First-principles data

Calculations on the complex formed by a Mg dopant on an Al site and a Si dopant on an Al site (MgAl–SiAl) in theta-alumina (charge -1, spin 1/2, on the Al site with 4 O at a mean 1.77 Å and the Al site with 6 O at a mean 1.93 Å, about C1 symmetry, nucleus: Al with 6 O at 1.82 to 2.05 Å, 3.31 Å from the atom with the most spin) with PBEsol on HSE06 geometries (remark: this charge is never the stable one) yield a ²⁷Al C_Q of 2.28 MHz and a spin-up minus spin-down electron count in the atom's Voronoi cell of 0.018 electrons. Calculations on Ti on Al's site next to Zr on Al's site in wurtzite AlN (P63mc) (charge 0, spin 1, about Cs symmetry, nucleus: Al with 4 N at 1.88 to 1.91 Å, 3.02 Å from the atom with the most spin, mean of 2 alike) with r²SCAN on HSE06 geometries (remark: the ground state is unsure) yield a ²⁷Al C_Q of -1.91 MHz and a spin-up minus spin-down electron count in the atom's Voronoi cell of 0.003 electrons.